Computed values

r2SCAN meta-GGA predicts that a (01-18)-oriented surface of Al2SmPrO6 [R32] has a surface energy per unit area of 1.71 J m⁻².
r2SCAN meta-GGA gives a (110)-oriented surface of TaLi3O4 [Pmn21] a surface energy per unit area of 0.55 J m⁻².
r2SCAN+rVV10 gives a (100)-oriented surface of Hg2GeTe4 [I-4] a surface energy per unit area of 0.39 J m⁻².
r2SCAN+rVV10 gives a (22-1)-oriented surface of BiNaTe2 [C2/c] a surface energy per unit area of 0.32 J m⁻².
r2SCAN meta-GGA predicts that a (10-1)-oriented surface of GaIr [C2/m] has a surface energy per unit area of 1.60 J m⁻².
r2SCAN meta-GGA predicts that a (11-23)-oriented surface of Cu3Mg [R3m] has a surface energy per unit area of 1.47 J m⁻².
DFT-LDA predicts that a (111)-oriented surface of NiLa2P [Cmcm] (no spin) has a surface energy per unit area of 0.86 J m⁻².
r2SCAN meta-GGA gives a (100)-oriented surface of PtNiP6 [C2/m] a surface energy per unit area of 0.80 J m⁻².
r2SCAN meta-GGA gives the (100) surface of AuIn2 [Fm-3m] a surface energy per unit area of 0.75 J m⁻².
r2SCAN+rVV10 predicts that a (001)-oriented surface of Ti6BiS13Cl [P1] has a surface energy per unit area of 0.16 J m⁻².
r2SCAN+rVV10 gives a (01-18)-oriented surface of Ga2GeSe2 [P3m1] (remark: may be polar) a surface energy per unit area of 0.71 J m⁻².
r2SCAN meta-GGA gives a (010)-oriented surface of Sn3Ga5In7Zr5 [F222] a surface energy per unit area of 1.03 J m⁻².
r2SCAN+rVV10 predicts that a (10-11)-oriented surface of Cu3NiCa6Li2As6 [P-62m] (no spin) has a surface energy per unit area of 1.07 J m⁻².
r2SCAN meta-GGA gives a (104)-oriented surface of Tc2SmGe2 [I4/mmm] a surface energy per unit area of 1.38 J m⁻².
r2SCAN meta-GGA gives the (001) surface of Ta4Ni3Os3Rh2 [Pm] (no spin) a surface energy per unit area of 2.69 J m⁻².
r2SCAN meta-GGA predicts that a (211)-oriented surface of Ga6Pt7Ca4 [Im-3m] has a surface energy per unit area of 1.18 J m⁻².
r2SCAN meta-GGA gives the (10-1) surface of TlPO3 [P21/c] a surface energy per unit area of 0.19 J m⁻².
r2SCAN meta-GGA predicts that the (13-41) surface of Ca13Bi3Se4I9 [R3] has a surface energy per unit area of 0.33 J m⁻².
r2SCAN+rVV10 gives a (11-20)-oriented surface of SnZnP2 [P31m] a surface energy per unit area of 0.76 J m⁻².
r2SCAN+rVV10 predicts that a (001)-oriented surface of WIn2O4 [P212121] (remark: perhaps lowered by a distortion) has a surface energy per unit area of 0.45 J m⁻².
r2SCAN+rVV10 predicts that a (113)-oriented surface of C2O7S [P21] has a surface energy per unit area of 0.14 J m⁻².
r2SCAN meta-GGA predicts that a (010)-oriented surface of CrAg2Ge8Te11 [P1] has a surface energy per unit area of 0.26 J m⁻².
r2SCAN+rVV10 predicts that a (01-18)-oriented surface of Sn2MgCaN4 [R-3m] has a surface energy per unit area of 1.19 J m⁻².
r2SCAN meta-GGA predicts that a (103)-oriented surface of AgZrH [P4/nmm] has a surface energy per unit area of 1.43 J m⁻².
r2SCAN meta-GGA predicts that the (015) surface of U3Rh4P4 [Immm] has a surface energy per unit area of 1.43 J m⁻².
r2SCAN meta-GGA gives a (111)-oriented surface of KBiO5S [P-1] a surface energy per unit area of 0.27 J m⁻².
r2SCAN meta-GGA predicts that a (0001)-oriented surface of ordered Rb0.5K0.5TaTeO6 [P312] has a surface energy per unit area of 0.32 J m⁻².
r2SCAN meta-GGA gives a (311)-oriented surface of Ta2Ag2O7 [Fd-3m] a surface energy per unit area of 0.97 J m⁻².
r2SCAN meta-GGA predicts that a (221)-oriented surface of MgCaGe3 [Pm-3n] (remark: perhaps lowered by a distortion) has a surface energy per unit area of 0.42 J m⁻².
r2SCAN meta-GGA predicts that a (0001)-oriented surface of Al2Fe4Ta [R-3m] has a surface energy per unit area of 2.53 J m⁻².
r2SCAN meta-GGA gives a (001)-oriented surface of Ru2Tm2Ca [I4/mmm] a surface energy per unit area of 0.65 J m⁻².
DFT-LDA predicts that the (011) surface of Ni3Ru2Al6 [Immm] (no spin) has a surface energy per unit area of 2.16 J m⁻².